Computed values

RPBE on r2SCAN geometries predicts that substitutional Pd on the Ru site in amorphous Ru70Ta30 (average over sites) (remark: the same calculation in r2SCAN missed its lab check; a learned potential made the glass; sites were chosen for an easy hop of the host's atom) has a vacancy-mechanism activation energy referenced to Ru self-diffusion, ΔEm − Eb with Eb positive for attraction of -0.47 eV. r2SCAN predicts that substitutional Re on the Ru site in amorphous Ru80P20 (average over sites) (remark: this method missed its lab check; a learned potential made the glass; sites were chosen for an easy hop of the host's atom) has a vacancy-mechanism activation energy referenced to Ru self-diffusion, ΔEm − Eb with Eb positive for attraction of 0.23 eV. RPBE on r2SCAN geometries predicts that substitutional Ge on the Ru site in amorphous Ru50Zr50 (average over sites) (remark: the same calculation in r2SCAN missed its lab check; a learned potential made the glass; sites were chosen for an easy hop of the host's atom) has a vacancy-mechanism activation energy referenced to Ru self-diffusion, ΔEm − Eb with Eb positive for attraction of 0.04 eV.